First-principles data

With HSE06, we obtain for Ti_In in cubic InAl3As4 (space group #215) (chemically ordered alloy, elemental reservoirs (Δμ_i = 0 for all species)) (remark: a hybrid suits this metal reservoir poorly; not checked against measurements) a formation energy with Fermi level in mid gap of 0.03 eV, a most stable charge with Fermi level in mid gap of 0.00 e, a formation energy with Fermi level at valence band top (charge +1) of -0.54 eV, a formation energy with Fermi level at valence band top (charge 0) of 0.03 eV and a formation energy with Fermi level at valence band top (charge -1) of 1.59 eV.
With HSE06, we obtain for Ir on Ba's site in tetragonal BaTiO3 (space group P4mm) (with the pure elements as reservoirs) (remark: the perfect host is probably unstable at 0 K; a hybrid suits this metal reservoir poorly; not checked against measurements) a formation energy with Fermi level in mid gap of 7.50 eV, a most stable charge with Fermi level in mid gap of 1 e, a formation energy with Fermi level at valence band top (charge +4) of 2.72 eV, a formation energy with Fermi level at valence band top (charge +3) of 3.44 eV, a formation energy with Fermi level at valence band top (charge +2) of 4.52 eV and a formation energy with Fermi level at valence band top (charge +1) of 5.83 eV.